According to DFT-r2SCAN, SrCaFeAlO5 (space group P212121, orthorhombic) has a bulk modulus K of 126 GPa.

According to r²SCAN+rVV10, ordered Hg0.25Zn2.75Ga0.5Al0.5S4Cl (space group P-4, tetragonal) has a bulk modulus K of 38 GPa.